DFT results

Calculations on N on an outer site of S in free-standing monolayer TiS3 with hybrid DFT (HSE06) yield a highest thermodynamically stable charge state of 0.00 e and a minimum stable defect charge q_min of -1 e.
Calculations on a Sb substitutional on Ga (SbGa) in α-gallium(III) oxide [R-3c] with DD-RSH-CAM (remark: a further charge may be stable) yield a maximum stable charge state, q_max of 2 e and a lowest stable charge state q of 0.00 e.
Calculations on Ru at an interstitial site (Ru_i) in 4H-silicon carbide with hybrid DFT (HSE06) (remark: a lower state may be missing; a further charge may be stable; this method missed its lab check) yield a maximum stable charge state, q_max of 2 e and a lowest stable charge state q of -2 e.
With hybrid DFT (HSE06), we obtain for Ti on Y's site in YAG (Y3Al5O12) [Ia-3d] (remark: this method missed its lab check) a maximum stable charge state, q_max of 1 e and a lowest stable charge state q of -1 e.